Crystal  Space group  Case  Theory  Remark  Result
Si (elemental silicon)  -  hydrogen in an interstitial position  G₀W₀@r2SCAN + r2SCAN relaxation energies  not converged with the cell's size; not checked against measurements  (+/−) charge transition level above the VBM 0.93 eV
Pt (single atom) / free-standing 1L h-BN with divacancy  -  initial adsorption site, periodic layer of 70 atoms per supercell  HSE06+rVV10 on r2SCAN+rVV10 geometries  -  E_HOMO vs. vacuum level on the side with the atom -6.17 eV; LUMO level, with the atom-side vacuum level as zero -4.11 eV
the aqueous reaction SiF(SiH3)3 + H2O2 → HF + Si(OOH)(SiH3)3  -  undissociated molecules at 1 mol/L in pure water, no explicit solvent  r2SCAN-D4/SMD//B3LYP-D4  checked against only a few measurements; the continuum hydrates HF too weakly  G(products) − G(reactants) at 25 °C 43.5 kJ/mol
gas-phase reaction [Ti(NH2)4]2 → 2 Ti(NH2)4  -  -  a collision-limit estimate on ωB97M(2)//PBE0-D3(BJ)  not checked against measurements  log10 of an upper bound on the high-pressure rate constant in s⁻¹ at 200 °C 8.4; log10 of an upper bound on the high-pressure rate constant in s⁻¹ at 300 °C 10.7; log10 of an upper bound on the high-pressure rate constant in s⁻¹ at 400 °C 12.3
Mo at the fcc Rh Σ5 (210)[001] symmetric tilt GB  -  Γ = 1/0.81 atoms/nm²  RPBE  the same calculation in r2SCAN missed its lab check  min E_seg vs. substitutional solute in bulk Rh (E_seg < 0: segregation favored) -0.04 eV
gaseous SiCl3Br⁺  -  doublet, cation of: bromotrichlorosilane  ωB97X-D3(BJ)  -  maximum Cl-Si-Cl angle 117 °
Ni(CO)3(a) → Ni(CO)2(a) + CO(a), NiSi(111), Ni/Si termination  -  -  optB88-vdW//rev-vdW-DF2  the same calculation in rev-vdW-DF2 missed its lab check  forward barrier Ea,fwd, referenced to the adsorbed reactant 0.00 eV
HCHO(ads) → HCO(ads) + H(ads) on CoAl(110) with mixed Al/Co termination  -  -  rev-vdW-DF2  not checked against measurements  reaction energy with each species adsorbed separately -0.49 eV
Al adatom on a free-standing 1T-ZrS2 monolayer containing a single top-layer S vacancy  -  -  HSE06+rVV10 on r2SCAN+rVV10 geometries  the same calculation in r2SCAN+rVV10 missed its lab check  binding energy at the global-minimum site with respect to the free atom, positive if bound 2.79 eV; transition-state energy relative to the isolated atom, for passage through the sheet -0.96 eV; relative energy of the deepest site (zero: adatom on pristine sheet) -0.56 eV; transition-state energy for passing through the sheet, relative to an adatom on the pristine sheet 1.27 eV
the gas-phase dissociative ionization e⁻ + i-Si4H10 → SiH(SiH3)2⁺ + SiH3 + 2 e⁻  -  -  B2GP-PLYP-D3(BJ)//ωB97X-D3(BJ)  not checked against measurements  0 K thermochemical threshold energy 10.42 eV
gaseous GaH(OSiMe3)  -  name: hydrido(trimethylsiloxo)gallium  ωB97M-V//ωB97X-D3(BJ)  not checked against measurements  adiabatic ionization energy (AIE) including structural rearrangement of the cation 6.77 eV
3C-SiC  F-43m  P on Si's site, in its lowest form at each charge  DFT (r2SCAN)  not checked against measurements  triply degenerate eigenvalue of the elastic dipole tensor (q = +1, EF = Ev, > 0 for dilatation of the crystal) -3.5 eV
Al(CH3)(a) → Al(a) + CH3(a) on the (110) face of RhAl exposing both Al and Rh  -  -  rev-vdW-DF2  this method missed its lab check  forward barrier Ea,fwd, referenced to the adsorbed reactant 1.46 eV
the reaction SiH3OC(CH3)(CHC(CH3)(O))* → acac* + SiH3* on Ru/Si-terminated CsCl-type RuSi(110)  -  acac: acetylacetonate  optB88-vdW//rev-vdW-DF2  the same calculation in rev-vdW-DF2 missed its lab check; a lower, chelated state may have been missed; it probably has a faster way to split  forward barrier Ea,fwd, referenced to the adsorbed reactant 0.91 eV
Sn-doped m-HfO2 (P21/c), 25 cat% Sn  -  fully relaxed Hf24Sn8O64 supercell, one special quasi-random structure  HSE06 on r2SCAN+rVV10 geometries  not checked against measurements  E_HOMO − E_HOMO(polar Pca2_1 phase), anion-aligned 0.07 eV; lowest unoccupied level relative to that of the polar Pca21 phase, aligned at the anions 0.05 eV
antipolar ZrO2 (orthorhombic, Pbca, No. 61) with cation-site occupancies of 6.25% Ga and 6.25% Sc and a compensating O-site vacancy fraction of 3.12%  -  fully relaxed Zr28Ga2Sc2O62 supercell, one special quasi-random structure  HSE06 on r2SCAN+rVV10 geometries  not checked against measurements; the polar phase is strongly distorted  ΔE vs. Pca2_1 8.7 meV per formula unit
amorphous multicomponent oxide with In, Ga and Zn cations in a mole ratio of 1:4:1  -  Ga atom (neighbours O at 1.79, 1.83 and 1.89 Å; H at 1.65 Å; nearest metal Ga at 3.17 Å; 1.65 Å from the defect) at an O vacancy holding one H (charge 0; as H on metal; the missing O was bonded to 2 Ga and 1 Zn; nearest metals Ga at 1.7 Å, Ga at 2.0 Å, Zn at 2.2 Å, Ga at 3.3 Å and Ga at 3.3 Å)  DFT (r2SCAN)  a learned potential made the glass; it may ionize in a larger cell; this form is never the stable one in HSE06  local s spin magnetization inside the PAW sphere 0.036 electrons; spin-up minus spin-down p occupancy of the atom's PAW sphere 0.052 electrons; spin-up minus spin-down d occupation in the atom's PAW sphere 0.008 electrons
the gas-phase reaction SnHCl3 → SnHCl2 + Cl  -  -  a collision-limit estimate on PBE0-D3(BJ)  not checked against measurements  log10 of an upper bound on the high-pressure rate constant in s⁻¹ at 200 °C -22.3; log10 of an upper bound on the high-pressure rate constant in s⁻¹ at 300 °C -15.4; log10 of an upper bound on the high-pressure rate constant in s⁻¹ at 400 °C -10.5
β-Si3N4(0001) with 6.0 NH2 and 6.0 NH per nm²  -  Ti atom (in C4H14N3Ti; bonded to 3 N, and to N of the surface) of the adsorbed product of the step N-Ti(NMe2)3* + NH3 → N-Ti(NH2)(NMe2)2* + HNMe2 (earlier: Ti(NMe2)4 binds at N-H and loses NMe2 as HNMe2), coverage 0.67 per nm²  r2SCAN on r2SCAN+rVV10 geometries  the product may have lower forms  ground-state QTAIM charge of Ti 2.07 e
Si2CN4 (silicon carbodiimide nitride)  Aea2  phosphorus substituting for nitrogen, at the 8b Wyckoff position with 1 C nearest neighbours, average distance 1.21 Å  DD-RSH-CAM  -  (2+/+) charge transition level above the VBM 1.92 eV; (2+/+) charge transition level below the CBM 5.55 eV; (+/0) charge transition level above the VBM 2.17 eV; (+/0) charge transition level below the CBM 5.30 eV
InGaZnO4 (indium gallium zinc oxide)  P2/m  gallium antisite on the zinc site, Ga/Zn row ordering, q = +1  DFT (r2SCAN)  -  Bader atomic charge at a single In site (distance to defect centre: 3.5 Å) 1.94 e
LiPd2Sn  Fm-3m  -  r2SCAN + SOC  not checked against measurements; the lattice has imaginary phonons at 295 K in one or more functionals  squared Drude plasma energy 57.4 eV²
free-standing (110) slab of polar orthorhombic (Pca21) HfO2 with 8 cation layers  -  polar c axis, coverage of 3 NH3 per 36 Å² on each face  PBEsol on r2SCAN+rVV10 geometries  not checked against measurements  surface energy per unit area (mean of both faces, relative to the crystal and free NH3 at 0 K) 0.20 J/m^2; formation energy relative to monoclinic P21/c bulk and gas-phase NH3 at 0 K 116.0 meV per cation; E_rel of the parent crystal (reference: bulk monoclinic P21/c) 60.0 meV per cation; total-energy change on adsorption per NH3 added to the pristine slab (negative if stabilizing) -1.128 eV
bare (110)-oriented molybdenum surface  -  C atom (bonded to O and Ru, and to 3 Mo of the surface; one of 3 alike) of intact adsorbed tricarbonyl(1,3-cyclohexadiene)ruthenium, adsorption density 0.89 nm⁻²  PBEsol ΔSCF on r2SCAN+rVV10 geometries  its lab check passed, but had no case like this  C 1s core-level binding energy (CLBE, Fermi-level reference, aligned to one measured peak) 285.01 eV
the gas-phase dissociation SnCl(NMe2) → SnCl + NMe2  -  -  B2GP-PLYP-D3(BJ)//ωB97X-D3(BJ)  not checked against measurements  ΔE_diss(0 K) 2.87 eV
hydroxylated hexagonal La2O3(0001) surface with 10.0 OH/nm²  -  reaction O-H* + ZrCp(NMe2)3 → O-Zr(C5H5)(NMe2)2* + HNMe2 (first ligand exchange), surface cell area 1.20 nm²  HSE06-D3(BJ)//r2SCAN+rVV10  not checked against measurements  reactant adsorption energy (negative if bound) -1.65 eV; E_rxn (separated products vs. separated reactants) -1.64 eV; energy of reaction from isolated reactants to isolated products, at the best site identified -2.20 eV; reaction energy ΔE, separated reactants → adsorbed products (before desorption) -2.22 eV; desorption energy of the gaseous product 0.58 eV
Sb-substituted 3C-SiC (F-43m) at a doping level of 1.8×10²¹ atoms/cm³ (3.7% of C lattice positions)  -  periodic dopants in charge state q = 0, undoped lattice parameters from r2SCAN, w/o SOC  DFT (r2SCAN)  not checked against measurements  EF relative to the CB edge (undoped host, equal number of excess electrons, jellium countercharge) 0.712 eV
(110) facet of MgF2  -  ligand transfer F* + Si(CH3)4 → CH3* + SiF(CH3)3, which hands CH3 to a top Mg atom (originally bonded to 5 F), surface unit cell of 1.58 nm²  r2SCAN+rVV10  the ligand ends on another atom  ZPE(separated products) − ZPE(separated reactants) -0.04 eV
amorphous multicomponent oxide with In, Ga and Zn cations in a mole ratio of 2:3:1  -  O atom (neighbours Ga at 1.79 Å (which has 4 O), Zn at 1.91 Å (4 O), In at 2.16 Å (4 O); 3.14 Å from the defect) at an O vacancy holding one H (charge -1; as H on metal; the missing O was bonded to 1 In and 2 Ga; nearest metals Ga at 1.8 Å, Ga at 1.8 Å, In at 2.1 Å, Ga at 3.6 Å and Ga at 3.6 Å)  HSE06 on r2SCAN geometries  such values missed their lab check; a learned potential made the glass; it may ionize in a larger cell; metals trap two of the electrons, and in HSE06 such forms are almost never as stable as charge +1  nuclear quadrupole coupling constant C_Q of ¹⁷O -4.05 MHz; quadrupolar asymmetry parameter ηQ 0.34
CH3O adsorbed on the Ru(0001) surface with 1.9 preadsorbed EtCp ligands per nm²  -  1.59 nm² surface supercell  optB88-vdW//rev-vdW-DF2  the same calculation in rev-vdW-DF2 missed its lab check on clean surfaces  formation energy taking CH4(g), H2O(g) and H2(g) as reference states 0.41 eV
gas-phase reaction MoO2Br2 → MoOBr2 + O  -  -  PBE0-D3(BJ)  not checked against measurements  bond dissociation enthalpy at 298 K 568.6 kJ/mol; reaction entropy at 298 K and 1 bar 159 J/(mol K)
the gas-phase reaction Rh(MeCp)(CO)2 + H2 → RhH(CO)2 + MeCpH  -  -  transition-state theory on CCSD(T)//PBE0-D3(BJ)  not checked against measurements; the saddle lies below the separated products; oxidative addition wasn't searched  log10 of the pseudo-first-order rate coefficient (s⁻¹) at 200 °C under 100 Pa of the co-reactant -13.6; log10 of the pseudo-first-order rate coefficient (s⁻¹) at 300 °C under 100 Pa of the co-reactant -10.6; log10 of the pseudo-first-order rate coefficient (s⁻¹) at 400 °C under 100 Pa of the co-reactant -8.4